{"formula": "fluorinated wurtzite ZnO(10-10), with 11.9 F per nm²", "case": "F atom (bonded to 2 Zn of the surface; one of 3 alike) of reacted NF3 (split into NO (with O from the slab, with no bond to the surface) and 3 × F (on Zn)), coverage 0.75 per nm²", "xc": "HSE06 ΔSCF on r2SCAN+rVV10 geometries", "remark": "not checked against measurements; the surface is metastable, as it has a lower form; other products may be lower", "F 1s binding energy minus that of F bonded to N in gaseous NF₃ [eV]": -3.36}
{"formula": "Ir(111), with a quarter layer of O in fcc hollows (2×2)", "case": "band of the O-H stretch of weakly hydrogen-bonded OH bonded to two Ir (one mode per cell) at the reacting site after the step Ru(EtCp)2 → C14H17Ru* + H* (Ru(EtCp)2 dissociates at a C-H bond of an ethyl's CH3), 1.0 nm² cell", "xc": "PBEsol", "remark": "such values missed their lab check in r2SCAN+rVV10; the product may have lower forms", "vibrational frequency in the harmonic approximation [1/cm]": 3463}
{"formula": "amorphous phase of In-Ga-Zn-O with 1:3:2 cation stoichiometry", "case": "O atom (bonded to 1 In, 1 Ga and 1 Zn; to 1 In and 2 Ga without the defect; 3.28 Å from the defect) at interstitial H (charge -1; as a hydroxyl; nearest metals Ga at 2.4 Å, Ga at 2.7 Å, Ga at 2.7 Å, Zn at 2.7 Å and Zn at 2.7 Å)", "xc": "LAK on r2SCAN geometries", "remark": "such values missed their lab check; a learned potential made the glass; metals trap two of the electrons, and in HSE06 such forms are almost never as stable as charge +1; includes a lasting rearrangement of the glass", "¹⁷O QCC (C_Q) [MHz]": 3.55}
{"formula": "AlN (wurtzite), Zn content 8.33% and Sn content 8.33% of cation sites", "case": "zero stress, one Al₄₀Zn₄Sn₄N₄₈ SQS supercell, coherent switching path through the planar layered-hexagonal structure", "xc": "PBEsol", "remark": "the same calculation in r2SCAN+rVV10 missed its lab check; real films switch at far lower fields", "ideal coercive field from the steepest point of the switching energy profile, forward [MV/cm]": 26.8, "intrinsic coercive field for backward switching, from the steepest slope of the energy path [MV/cm]": 26.5}
{"formula": "amorphous In-Zn-O with In:Zn = 1:1", "case": "Zn atom (bonded to 4 O; to 5 O without the defect; 2.54 Å from the defect) at an O vacancy (charge +2; the missing O was bonded to 2 In and 2 Zn; nearest metals Zn at 2.1 Å, In at 2.3 Å, Zn at 2.5 Å, In at 3.0 Å and In at 3.6 Å)", "xc": "LAK on r2SCAN geometries", "remark": "such values missed their lab check; a learned potential made the glass; includes a lasting rearrangement of the glass", "electric quadrupole interaction constant C_Q(⁶⁷Zn) [MHz]": 18.9}
{"formula": "SiMe2Cl2 adsorbed on bare monoclinic ZrO2(-111)", "case": "coverage 0.75 per nm², reacted: split into SiC2H6Cl (on O and Zr) and Cl (on Zr), 1 Si-Cl bond opened", "xc": "HSE06-D3//r2SCAN+rVV10", "remark": "not checked against measurements; other products may be lower", "energy of reactive adsorption from the gas phase, negative for exothermic adsorption [eV]": -3.00}
{"formula": "amorphous Ga-Zn-O with Ga:Zn = 1:5", "case": "O atom (bonded to 1 Ga and 3 Zn; 3.87 Å from the defect) at an O vacancy (charge 0; the missing O was bonded to 1 Ga and 3 Zn; nearest metals Ga at 1.5 Å, Zn at 1.6 Å, Zn at 2.7 Å, Zn at 2.8 Å and Zn at 3.1 Å)", "xc": "HSE06 on r2SCAN geometries", "remark": "such values missed their lab check; a learned potential made the glass", "¹⁷O QCC (C_Q) [MHz]": 2.91}
{"formula": "amorphous Ga-Zn-O with Ga:Zn = 5:1", "case": "O atom (of a hydroxyl; neighbours Ga at 2.03 Å (which has 5 O), Zn at 2.09 Å (5 O), Ga at 2.10 Å (4 O); H at 1.009 Å; 1.01 Å from the defect) at interstitial H (charge -1; as a hydroxyl; nearest metals Ga at 2.3 Å, Ga at 2.4 Å, Ga at 2.4 Å, Zn at 2.7 Å and Ga at 3.1 Å)", "xc": "HSE06 ΔSCF on r2SCAN geometries", "remark": "a learned potential made the glass; metals trap two of the electrons; includes a lasting rearrangement of the glass; without the cell's charged background, about 0.2 eV higher per unit of positive charge", "oxygen 1s core-level binding energy minus its mean value in the film without defects [eV]": 0.79}
{"formula": "Ru(10-10) at a terrace loading of 1.1 Cl/nm²", "case": "etch step *RuOCl + *Cl → RuOCl2(g) (the Ru is an adatom, and takes Cl from the terrace), 0.92 nm² slab cell", "xc": "r2SCAN+rVV10", "remark": "not checked against measurements; r2SCAN+rVV10's magnetism here may be an artefact", "surface reaction energy before product desorption [eV]": 0.35}
{"formula": "surface dissociation step CH₃CH₂CH₂C* + * → CH₃CH₂CHC* + H* on Co/Si-terminated CoSi₂(110)", "xc": "rev-vdW-DF2", "remark": "this method missed its lab check", "forward activation barrier from the adsorbed reactant [eV]": 0.84}
{"formula": "the reaction Ni(Me-amd)2(g) + 3 Al(CH3)3(g) → NiAl(s) + 2 Al(Me-amd)(CH3)2(g) + 5 CH3(g)", "case": "Me-amd: N,N'-dimethylacetamidinate", "xc": "ωB97M(2) with measured sublimation enthalpies and rev-vdW-DF2's formation energy of the solid", "remark": "the same calculation in ωB97M-V missed its lab check", "enthalpy of reaction at 298 K [eV]": 4.09}
{"formula": "cubic gallium(III) arsenide", "case": "Sb substituting for Ga, spin-polarized, total moment 0 μB at charge state +2 and 1 μB at charge state +1", "xc": "DD-r2SCAN + one-dimensional multiphonon theory with HSE06 coupling", "remark": "other routes probably dominate; such values missed their lab check badly, and real capture can be far faster", "direct multiphonon-emission cross section for valence-band hole capture at 300 K, q = +1 [cm²]": 2.4e-22}
{"formula": "unpassivated TiN(100) surface", "case": "reaction AlCl3 → AlCl2* + Cl* (dissociative adsorption), in-plane supercell area 1.16 nm²", "xc": "transition-state theory on rev-vdW-DF2//r2SCAN+rVV10", "remark": "r2SCAN+rVV10 missed its lab check on barriers; its electronic state is in doubt", "log k (base 10, s⁻¹) referenced to the adsorbed state, T = 100 °C": -2.8, "log k (base 10, s⁻¹) referenced to the adsorbed state, T = 200 °C": 0.5, "log k (base 10, s⁻¹) referenced to the adsorbed state, T = 300 °C": 2.6, "log k (base 10, s⁻¹) referenced to the adsorbed state, T = 400 °C": 4.1}
{"formula": "tetragonal BTO", "sg": "P4mm", "case": "Er substituting for Ba", "xc": "r2SCAN", "remark": "the perfect host is probably unstable at 0 K", "shortest Er–O bond length, q = +1 [Å]": 2.25, "Er off-site displacement, q = +1 [Å]": 0.60}
{"formula": "amorphous Ga-Zn-O with Ga:Zn = 2:1", "case": "O atom (bonded to 3 Ga; 3.85 Å from the defect) at interstitial H (charge +1; as a hydroxyl; nearest metals Ga at 2.3 Å, Ga at 2.5 Å, Ga at 2.5 Å, Ga at 2.7 Å and Zn at 2.8 Å)", "xc": "r2SCAN", "remark": "not checked against measurements; a learned potential made the glass; includes a lasting rearrangement of the glass; without the cell's charged background, about 0.2 eV higher per unit of positive charge; with the core hole its sign may differ", "initial-state contribution to the O 1s binding energy shift from the average over O atoms in the defect-free film [eV]": 0.16, "initial-state ΔBE(O 1s) vs. the same atom without the defect [eV]": 0.18}
{"formula": "bare Pt(111)", "case": "ordered monolayer of the phosphonic acid C4H11O3P (R-PO(OH)2 → RPO3* + H2, R = butyl)", "xc": "optB88-vdW on rev-vdW-DF2 geometries", "remark": "this kind of calculation missed its lab check", "surface coverage that minimizes the energy per molecule (out of 3.75, 4.28 and 5) [molecules/nm²]": 4.28}
{"formula": "gaseous NbF4(OtBu)", "case": "name: (tert-butoxo)tetrafluoroniobium", "xc": "B2GP-PLYP-D3(BJ)//ωB97X-D3(BJ)", "remark": "not checked against measurements", "first adiabatic ionization energy (cation fragmented but still loosely held together) [eV]": 9.81, "vertical electron affinity EA_v [eV]": 0.38, "adiabatic electron affinity [eV]": 1.34, "vertical detachment energy of the anion [eV]": 2.01}
{"formula": "ZnO in the NaCl (B1) structure containing 4.17% lithium and 4.17% boron on the metal sites", "case": "σ = 0, single SQS configuration, Zn₄₄Li₂B₂O₄₈", "xc": "r2SCAN", "remark": "not checked against measurements", "unit-cell dimension a [Å]": 4.267}
{"formula": "GB diffusion of N in bcc Ta (along the Σ5(310)[001] STGB)", "xc": "RPBE", "remark": "the same calculation in r2SCAN missed its lab check", "ΔE_seg (reference: most stable solute site in bulk Ta, negative = segregation favored) [eV]": -0.51}
{"formula": "the reactant complex of the gas-phase ligand exchange Al(CH3)2Cl + TiCl4 → Al(CH3)Cl2 + Ti(CH3)Cl3", "case": "singlet", "xc": "ωB97M-V//ωB97X-D3(BJ)", "remark": "not checked against measurements", "enthalpy minus the summed enthalpies of the isolated reactants, all at 298 K [kJ/mol]": -47.4}
{"formula": "amorphous In-Ga oxide (In:Ga = 2:1)", "case": "O atom (neighbours In at 2.00 Å (which has 5 O), In at 2.04 Å (6 O), In at 2.19 Å (6 O)), defect-free, quenched sample 8, 1 eV broadening, energy scale calibrated to ZnO's measured peak", "xc": "r2SCAN with half a core hole", "remark": "such values missed their lab check; a learned potential made the glass", "oxygen K-edge XAS onset (0.25 Mb cross-section threshold) [eV]": 531.52, "absorption-weighted mean photon energy ⟨E⟩ at the O K edge from 528 to 548 eV [eV]": 538.54, "O K-edge XAS peak position (1st of 5 peaks) [eV]": 533.2, "O K-edge XAS peak position (peak 2 of 5) [eV]": 536.0, "O K-edge photoabsorption peak location (no. 3 of 5) [eV]": 537.5, "4th peak energy in O K-XANES (of 5 peaks) [eV]": 539.2}
{"formula": "GaF₃(01-12) surface at its five-coordinated site", "case": "reaction GaBr* + F* + HBr(g) → GaBr2* + HF(g) at a top Ga atom (originally bonded to 5 F), 2.01 nm² slab cell", "xc": "HSE06-D3(BJ)//r2SCAN+rVV10", "remark": "not checked against measurements; a state may be metastable", "ΔE of ligand uptake [eV]": 0.12}
{"formula": "bare Rh(111)", "case": "surface Rh atom (bonded to 9 Rh, and to W of the adsorbate; 0.2 Å above the adsorbate-free surface's top heavy atom) beside intact adsorbed WCl6, coverage 1.01 per nm²", "xc": "PBEsol ΔSCF on r2SCAN+rVV10 geometries", "remark": "its lab check passed, but had no case like this; at best metastable, as a reacted form is lower", "Rh 3d5/2 binding energy (referenced to the Fermi level, calibrated to one measured line) [eV]": 306.86, "rhodium 3d5/2 core-electron binding energy shift (ΔCEBE) from the same level in the substrate [eV]": -0.36}
{"formula": "Ge(111) surface with each topmost Ge atom bonded to one H atom", "case": "etch step (*Ge)SiI3 → *GeI + SiI2(g) (SiI2 leaving), A_cell = 1.25 nm²", "xc": "r2SCAN+rVV10", "bond length d_Ge–I in the product for the bond formed in the reaction [Å]": 2.57}
{"formula": "CH₂OH* → CH₂* + OH* on D0₂₃ ZrAl₃(110) (Al-terminated)", "xc": "harmonic transition-state theory on r2SCAN+rVV10//rev-vdW-DF2", "remark": "the same calculation in rev-vdW-DF2 missed its lab check on barriers", "log10(kf/s⁻¹) at 200 °C": 5.3, "log10(kf/s⁻¹) at 300 °C": 6.8, "log10(kf/s⁻¹) at 400 °C": 7.8, "log10 of the site-normalized backward rate constant in s⁻¹ at unit coverages, 300 °C": -10.8}
{"formula": "vacancy-compensated Be-doped Hf₀.₅Zr₀.₅O₂ (monoclinic, P21/c) with 3.12% Be on cation sites and 1.56% vacancies on O sites", "case": "on a (001) polar-phase template at 0% epitaxial strain, in its own energetically favored orientation, one Zr₁₆Hf₁₅BeO₆₃ quasirandom configuration", "xc": "r2SCAN+rVV10", "remark": "not checked against measurements", "energy relative to the polar orthorhombic Pca2_1 film [meV per formula unit]": -36.2}
{"formula": "α-quartz silicon dioxide", "case": "complex formed by Ga substituting for Si and Sn substituting for Si, charge 0, spin 1/2, about C1 symmetry, nucleus: Ga with 4 O at 1.75 to 1.98 Å, part of the defect, 1.98 Å from the atom with the most spin", "xc": "DD-PBE0 on HSE06 geometries", "remark": "the isotropic part lacks core polarization", "gallium-69 contact hyperfine constant [MHz]": -40.5, "⁶⁹Ga anisotropic hyperfine parameter b (A∥ = a + 2b) [MHz]": -1.20}
{"formula": "RuCp2 adsorbed on bare RuAl(110)", "case": "coverage 1.00 per nm², intact", "xc": "r2SCAN+rVV10", "remark": "this method missed its lab check; partly dissociated, with a bond stretched by over 18%; at best metastable, as a reacted form is lower in r2SCAN+rVV10", "adsorption energy (negative if bound) [eV]": -1.87}
{"formula": "wurtzite aluminum nitride", "sg": "P6₃mc", "case": "complex formed by Ca substituting for Al and Ge substituting for Al, charge +1, spin 1/2, about C1 symmetry, nucleus: N with 4 Al at 1.86 to 1.91 Å, 2.79 Å from the atom with the most spin", "xc": "HSE06", "isotropic hyperfine parameter A_iso of ¹⁴N [MHz]": 3.69, "dipolar hyperfine coupling T of ¹⁴N (A∥ = A_iso + 2T) [MHz]": 3.20, "CQ(¹⁴N) [MHz]": 0.11, "η_EFG": 0.69, "Voronoi atomic spin population ρ [electrons]": 0.055, "spin-up minus spin-down s occupation in the atom's PAW sphere [electrons]": 0.002}
{"formula": "4H-silicon carbide", "case": "complex formed by vanadium substituting for Si and a F interstitial defect, 4H polytype, charge -2, spin 1, on the hexagonal site of Si, about Cs symmetry, nucleus: Si with 4 C at 1.82 to 1.90 Å, 3.11 Å from the atom with the most spin, mean of 2 alike", "xc": "HSE06", "remark": "the isotropic part lacks core polarization", "smallest-magnitude principal value of the ²⁹Si hyperfine tensor [MHz]": -10.9, "intermediate-magnitude principal value of the ²⁹Si hyperfine tensor [MHz]": -11.0, "largest-magnitude principal component of A(²⁹Si) [MHz]": -13.1}
{"formula": "vacancy on the Si site near the SiO₂-on-4H-SiC(1-100) interface", "case": "at a depth of 2.1 Å in the 4H-SiC from interface 2, site bound to 4 C", "xc": "HSE06", "remark": "one site in one model; a metastable level; this method missed its lab check", "thermodynamic transition level ε(-1/-2) relative to the 4H-SiC valence band maximum [eV]": 2.65, "ε(-1/-2) relative to the conduction band minimum of 4H-SiC, measured downward [eV]": 0.48, "(-1/-2) charge transition level above the a-SiO₂ VBM [eV]": 5.15, "energy from the -1/-2 transition level up to the amorphous SiO₂ CBM [eV]": 2.32}
{"formula": "zincblende zinc(II) selenide", "sg": "F-43m", "case": "Se on the Zn site, spin-polarized, total moment 1 μB at charge state +1 and 0 μB at charge state 0", "xc": "r2SCAN", "remark": "such barriers missed their lab check, and real ones can be far lower", "Marcus barrier height for electron trapping at the defect with charge +1 [eV]": 0.87, "classical activation energy for hole capture at charge 0, from the CC diagram [eV]": 0.00, "nonradiative hole capture barrier in the Marcus approximation, charge state 0 before capture [eV]": 0.01}